First-principles data

Q: What does r2SCAN+U give for Cs2NiFeO4 (P-1)?
A: The E_f is -1.47 eV per atom.

Task: estimate the r2SCAN+rVV10 result for ScC3Bi4 (P3m1, No. 156).
Answer: density 8.13 g/cm³, E_hull (compound itself excluded from the hull) 110 meV per atom, energy of cohesion 4.80 eV per atom and DOS(EF) 0.36 per eV per atom

Task: estimate the r²SCAN result for the hafnium zirconium osmium boride HfZr8Os3B12 (Pmm2, No. 25).
Answer: density 9.21 g/cm³, E_hull (compound itself excluded from the hull) 51 meV per atom, energy of cohesion 7.19 eV per atom and DOS(EF) 0.19 per eV per atom

Q: What does r²SCAN give for intermetallic Fe9BeAl17 (I4mm, No. 107) (remark: the magnetic order is undecided)?
A: The net spin moment is 0.17 μB/atom.

Q: What does DD-r2SCANH with spin-orbit coupling give for zinc-blende cadmium selenide?
A: The computed bandgap is 1.75 eV.
Experiment gives it a band gap of 1.7 eV (sphalerite, 300 K, direct).

Q: What does r2SCAN+rVV10 give for MgGeBi2 (R-3m)?
A: The atomic volume is 29.3 Å³ per atom.

Task: estimate the r²SCAN result for the palladium silicide Pd4Si3 (Pnma, No. 62) (NSP calculation).
Answer: atomic volume 15.0 Å³ per atom

Q: What does r²SCAN give for the iron ruthenium germanide Fe2RuGe7 (I4/mmm, No. 139)?
A: The density is 7.87 g/cm³, the E_hull (compound itself excluded from the hull) is 178 meV per atom, the energy of cohesion is 4.20 eV per atom and the DOS(EF) is 0.40 per eV per atom.

Q: What does r2SCAN+rVV10 give for intermetallic Pd2Bi (C2/m, No. 12)?
A: The density is 12.73 g/cm³, the energy of cohesion is 4.03 eV per atom and the DOS(EF) is 0.514 per eV per atom.

Q: What does HSE give for Ba2SnTcO6 (P4/mmm)?
A: The atomic volume is 13.5 Å³ per atom.

Q: What does r²SCAN give for Mn3Co (Immm)?
A: The shear elastic modulus is 68 GPa and the Young's modulus of elasticity is 170 GPa.

Q: What does r2SCAN+rVV10 give for the intermetallic Fr5Sr3PtBi3(021) surface (Pmn21, No. 31) (remark: may be polar)?
A: The surface energy γ is 0.35 J/m².

Q: What does r²SCAN give for Na3FeSc2Ir2O9 (P-6m2, No. 187)?
A: The E_hull (compound itself excluded from the hull) is 68 meV per atom.

Q: What does HSE give for Co2O(PO4) (C2/c, No. 15)?
A: The atomic volume is 10.8 Å³ per atom.

Task: estimate the r2SCAN+U result for Fe2O(AsO4) (P2/c, No. 13).
Answer: net spin moment 0.00 μB/atom

Task: estimate the r2SCAN+rVV10 result for the scandium tungsten telluride Sc2WTe5 (P-1, No. 2).
Answer: atomic volume 29.1 Å³ per atom